Simulation summary

normal Si–Si bond carrying 2 additional H atoms close to the interface of Si4O5N2 on Si(001), 0.1 Å into the a-Si4O5N2 from interface 2
functional: r²SCAN
remark: one site in one model; a metastable level in HSE06; the passivant doesn't stay bonded at the defect; the defect moves or rebonds away from this site; includes a wider rearrangement of the stack; the same calculation in HSE06 missed its lab check
defect level (+2/+1) above E_V of silicon: 0.21 eV

elementary step SiH4* → SiH3* + H* on the Ni/Si-terminated NiSi(111) surface precovered by 1.3 iPr-amd nm⁻², 1.54 nm² cell, iPr-amd: N,N'-diisopropylacetamidinate
functional: harmonic transition-state theory on rev-vdW-DF2
remark: this method missed its lab check on clean surfaces' barriers; an adsorbed state may be short-lived; no saddle was found on the path
lg(k_fwd/s⁻¹) at 200 °C: 9.7
lg(k_fwd/s⁻¹) at 300 °C: 9.9
lg(k_fwd/s⁻¹) at 400 °C: 10.1

amorphous ternary oxide containing gallium and zinc in a mole ratio of 1 to 5, Zn atom (bonded to 3 O; to 4 O without the defect; 3.70 Å from the defect) at interstitial H (charge -1; as a hydroxyl; nearest metals Zn at 2.5 Å, Zn at 2.5 Å, Zn at 2.8 Å, Zn at 2.9 Å and Ga at 3.0 Å)
functional: HSE06 on r²SCAN geometries
remark: such values missed their lab check; a learned potential made the glass; metals trap two of the electrons, and in HSE06 such forms are almost never as stable as charge +1; includes a lasting rearrangement of the glass; the sign means little, as η is near 1
⁶⁷Zn quadrupole coupling constant (C_Q): 19.6 MHz

aqueous [TeO2F(OH)]²⁻, seesaw, singlet
functional: B3LYP-D4/C-PCM with no outer waters
maximum harmonic vibrational wavenumber: 3753 cm-1

Ge(110) capped by a monolayer of F, one on each topmost Ge, etch step (*Ge)GeF3 + H(g) → *Ge• + GeHF3(g) (H• breaking the last Ge-Ge back bond; once the site has reacted with 2 F2), 1.36 nm² surface cell
functional: rev-vdW-DF2//r²SCAN+rVV10
remark: not checked against measurements; other bonds change too
reaction energy ΔE = E(separated products) − E(separated reactants): -2.09 eV
energy of the adsorbed product state with respect to the separated reactants: -2.55 eV
reaction energy of the product desorption step: 0.47 eV

Si(100)-(2×1), with one Cl on each dimer atom, one impact of a neutral 5 eV Cl atom, incident along the normal, on a line that passes 1.91 Å from Si 1.2 Å below the top and 0.14 Å from Si 2.5 Å below the top, slab at 0 K, depths below the host's highest atom, negative above it
functional: r²SCAN molecular dynamics
remark: one trajectory, not a mean
E_kin of the slab at 75.3 fs: 0.67 eV
E_kin of the slab at 87.1 fs: 0.69 eV
E_kin of the slab at 101.7 fs: 1.01 eV
E_kin of the slab at 104.7 fs: 1.35 eV
E_kin of the slab at 182.7 fs: 2.06 eV
E_kin of the slab at 224.7 fs: 2.61 eV

AlH2(Me-amd) adsorbed on Al/Ru-terminated RuAl(110), Me-amd: N,N'-dimethylacetamidinate
functional: rev-vdW-DF2
remark: this method missed its lab check
adsorption energy E_ads (negative = bound): -3.94 eV
formation energy relative to Al(s), CH4(g), NH3(g) and H2(g): 0.16 eV

reaction I2* → 2 I* on Al-terminated D023-ZrAl3(110)
functional: harmonic transition-state theory on rev-vdW-DF2
remark: this method missed its lab check on barriers; no saddle was found on the path
lg(k_fwd/s⁻¹) at 200 °C: 13.0
lg(k_fwd/s⁻¹) at 300 °C: 13.1
lg(k_fwd/s⁻¹) at 400 °C: 13.1
common logarithm of the rate constant of the back reaction in s⁻¹ per site, at 300 °C and unit coverages: -8.2
log10 of the reactive sticking probability at 300 °C: 0.0

Ge at the coincidence interface of Cu(111) with O-terminated α-quartz SiO2(0001), substituting on the most compressed Cu site, one solute atom per 0.66 nm², matched at 4:1 surface cells, rotated by 0°, SiO2 strained by 2.8% and 2.8%
functional: r²SCAN
remark: not checked against measurements; an idealized interface, with no sites tried inside the SiO2
E_seg vs. substitutional solute in bulk Cu (E_seg < 0: segregation favored): 0.13 eV

hydroxylated α-cristobalite SiO2(101) (4.9 OH/nm², single silanols), etch step (*CH2)SiF(CH3)2 + H2O(g) → *CH3 + SiF(CH3)2(OH)(g) (H2O breaking the last Si-C back bond), 1.63 nm² surface cell
functional: transition-state theory on rev-vdW-DF2//r²SCAN+rVV10
remark: r2SCAN+rVV10 missed its lab check on barriers
decadic logarithm of the barrier-crossing frequency per vacant site in s⁻¹ from the gas at 1 Torr and 25 °C: -22.5
decadic logarithm of the barrier-crossing frequency per vacant site in s⁻¹ from the gas at 1 Torr and 250 °C: -11.8
decadic logarithm of the barrier-crossing frequency per vacant site in s⁻¹ from the gas at 1 Torr and 600 °C: -6.0
decadic logarithm of the barrier-crossing rate constant in s⁻¹ from the adsorbed state at 25 °C: -20.3
decadic logarithm of the barrier-crossing rate constant in s⁻¹ from the adsorbed state at 250 °C: -6.0
decadic logarithm of the barrier-crossing rate constant in s⁻¹ from the adsorbed state at 600 °C: 1.6

bilayer of GaSe-type GaInS2 (S-Ga-In-S from the bottom) on SnS2 sliding from AbC AccA to AbC BaaB stacking, site order bottom to top, uppercase = anion, coherently strained layers
functional: HSE06-D3(BJ) on r²SCAN+rVV10 geometries
remark: not checked against measurements
change in electrostatic potential difference across the slab (vacuum above minus vacuum below): -27.3 mV
2D ferroelectric polarization (half the magnitude of the out-of-plane dipole change per area on switching): 0.121 pC/m

reaction AlH(Me-amd)* → AlH* + Me-amd* on Al-terminated Ni2Al3(10-11), Me-amd: N,N'-dimethylacetamidinate
functional: rev-vdW-DF2
remark: this method puts whole depositions too far uphill
ΔE_rxn (species adsorbed separately): -0.06 eV

amorphous phase of Ta3N5, one triplet O2 molecule, static, min.-energy site, 1 cell, d(center–nearest atom) = 2.27 Å in pristine glass, min. contact d(O···Ta) = 2.28 Å
functional: r²SCAN+rVV10
remark: a learned potential made the glass; the search can miss sites where the gas takes an electron or reacts; for the intact gas, which may also react with the glass; the gas is partly an ion, which semilocal DFT favours; some of the gas's spin passes to the glass
total Bader charge of the molecule: -0.50 e
retained fraction of the free molecule's spin moment, m/m_free: 0.67
molecular bond length d: 1.280 Å
maximum atomic displacement of the glass: 0.26 Å
strain energy of the glass network: 0.56 eV

N2 adsorbed on Ru(0001) precovered with p-cymene at 0.6 molecules per nm², 1.59 nm² cell, cymene: p-cymene
functional: optB88-vdW//rev-vdW-DF2
remark: the same calculation in rev-vdW-DF2 missed its lab check on clean surfaces
adsorption energy E_ads (negative = bound): -0.76 eV

wurtzite zinc(II) oxide, V(O)-Cu(Zn) associate, charge 0, spin 1/2, about Cs symmetry, nucleus: Zn with 4 O at 1.96 to 2.00 Å, 3.22 Å from the atom with the most spin, mean of 2 alike
functional: PBEsol on HSE06 geometries
remark: this charge is never the stable one; not a gapped ground state in this method; the isotropic part lacks core polarization
isotropic hyperfine coupling constant of ⁶⁷Zn: -2.05 MHz
b(⁶⁷Zn) (hyperfine convention A∥ = a + 2b): -0.41 MHz

tungsten mononitride (WN) (space group Pm-3m, cubic), diffusion of interstitial Br, at the energy minimum Br displaces one N atom and sits on its lattice site
functional: r²SCAN+rVV10 on rescaled r²SCAN geometries
remark: not checked against measurements; the lowest interstitial has a host atom off its site, which may take a high barrier to reach; in the undisturbed crystal it would dissolve less, bind to vacancies much more strongly and perhaps move faster; the small cell strains the interstitial, raising its energy; a lower path may have been missed
migration energy for three-dimensional diffusion excluding zero-point energy: 5.04 eV
ZPE-corrected 3D migration barrier (ZPE from r2SCAN): 5.02 eV

h-boron nitride, V(N)-Si(B) associate, at the measured lattice, charge +1, spin 1/2, about C2 symmetry, nucleus: Si with 2 N at 1.71 Å, part of the defect, 2.21 Å from the atom with the most spin
functional: DD-PBE0 on HSE06 geometries
remark: the isotropic part lacks core polarization
²⁹Si isotropic hyperfine coupling constant: 137 MHz
anisotropic part b of the silicon-29 hyperfine interaction (where A∥ = a + 2b): -22.6 MHz

isolated W adatom on Cu(111) whose top layer contains Sn at a fraction of 1/4
functional: r²SCAN+rVV10
remark: the adatom is metastable, as it's lower once it enters or rearranges the surface; functionals disagree on its spin; the added element's arrangement is assumed
minimum adatom–Cu distance in the ground-state adsorption geometry: 2.46 Å
height h at the preferred adsorption site, above the top atom of the clean surface: 1.13 Å
q_Bader at the most stable adsorption site: 0.26 e
magnitude of the adatom's Hirshfeld magnetic moment (spin only) at the lowest-energy site: 1.95 μB

hydroxyl-covered β-Ga2O3(010) slab with 5.8 terminal and 5.8 bridging OH per nm² of surface, O atom (bonded to O and Ga of the surface; accepting an H bond from O) of reacted atomic O (turned into HO2 (with OH from the slab, on Ga)), θ = 0.73 nm⁻²
functional: r²SCAN ΔSCF on r²SCAN+rVV10 geometries
remark: not checked against measurements; other products may be lower
initial-state term of ΔE_B(O 1s) relative to O attached to 2 H in H2O gas: 0.91 eV

HfSiO4 (space group I41/amd), vacancy of Hf next to a vacancy of O, charge 0, atom: O with 1 O at 1.49 Å and 1 Si at 1.70 Å, 1.9 Å from the defect
functional: HSE06 ΔSCF on r²SCAN geometries
remark: such values missed their lab check
O 1s binding energy shift with respect to the pristine bulk: 2.06 eV

amorphous InGaZnO_x (In/Ga/Zn molar ratio 3/1/2), Zn atom (bonded to 4 O; to 5 O without the defect; 2.47 Å from the defect) at an O vacancy holding two H (charge +2; as one H on metal and a hydroxyl; the missing O was bonded to 4 In; nearest metals In at 2.1 Å, In at 2.3 Å, In at 2.3 Å, In at 2.6 Å and Ga at 3.5 Å)
functional: LAK on r²SCAN geometries
remark: such values missed their lab check; a learned potential made the glass
⁶⁷Zn quadrupole coupling constant (C_Q): -22.2 MHz

adsorbed Al(C2H5)Cl2 on the Al/Cu-terminated (001) facet of the η2 phase of CuAl (lattice parameters a > c > b)
functional: RPBE//rev-vdW-DF2
remark: the same calculation in rev-vdW-DF2 missed its lab check on binding energies
harmonic ΔG_ads at 200 °C, 10 Pa: 0.15 eV
harmonic ΔG_ads at 300 °C, 10 Pa: 0.42 eV
harmonic ΔG_ads at 400 °C, 10 Pa: 0.69 eV

gaseous GeCl3(O2CH), name: trichloro(formato)germane
functional: G0W0@ωB97X-D3(BJ)//ωB97X-D3(BJ)
remark: not checked against measurements
negative of the energy of occupied level 13 relative to vacuum, counted from the highest, degenerate levels grouped: 21.9 eV
negative of the energy of occupied level 14 relative to vacuum, counted from the highest, degenerate levels grouped: 25.6 eV
negative of the energy of occupied level 15 relative to vacuum, counted from the highest, degenerate levels grouped: 26.9 eV
negative of the energy of occupied level 16 relative to vacuum, counted from the highest, degenerate levels grouped: 31.8 eV
negative of the energy of occupied level 17 relative to vacuum, counted from the highest, degenerate levels grouped: 34.4 eV

reaction Ir(cod)(Cp)* → Ir(cod)* + (Cp)* on Ir(111) precovered with 5.6 CO per nm², 1.61 nm² cell, cod: 1,5-cyclooctadiene
functional: RPBE//rev-vdW-DF2
remark: the path may rise further; only an estimate, as no saddle converged; the reactant is unbound in this method, so this means little
E_a from the adsorbed reactant: 0.69 eV